DFT results

Compound & Symmetry & System & Theory & Result \\
\hline
Lu3SbO7 & No. 63 & - & r2SCAN, harmonic & r2SCAN frequency of the lowest optical mode at Γ (negative values denote imaginary frequencies) 17 cm⁻¹; r2SCAN wavenumber of the highest optical mode at Γ excluding the non-analytical term 820 cm⁻¹; ω_min at cell-doubling q-points (r2SCAN, negative if imaginary) -11 cm⁻¹; wavenumber of the largest imaginary mode at the r²SCAN level (written as negative, 0 if absent) -11 cm⁻¹; highest r2SCAN phonon frequency 820 cm⁻¹ \\
Sn7WO16 & Immm & - & DFT (PBEsol) & calculated density 7.17 g/cm^3; formation energy ΔE_cp relative to the most competing phases 45 meV/atom; total density of states (TDOS) at E_F 0.14 per eV per atom \\
lanthanum monosilicate (La2SiO5) & No. 14 & - & HSE06 with spin-orbit coupling where it matters, over all directions & average electron effective mass 0.85 m_e \\
Ca24AuHf3O32 & P4/mmm & - & HSE06 hybrid DFT & calculated E_g 2.18 eV \\
Bi2SbTe & No. 166 & - & r2SCAN+rVV10 & G-modulus 11 GPa; E 32 GPa \\
Na2LaCu2Te4 & No. 12 & treated as non-magnetic & r2SCAN+rVV10 & formation energy from the elements -0.89 eV atom⁻¹ \\
MgGa2SnN4 & No. 121 & - & r2SCAN+rVV10 & average volume per atom 12.5 Å³ per atom \\
Ge2SiSe6 & I-42d & (103) surface & r2SCAN+rVV10 & γ_surf 0.62 J/m2 \\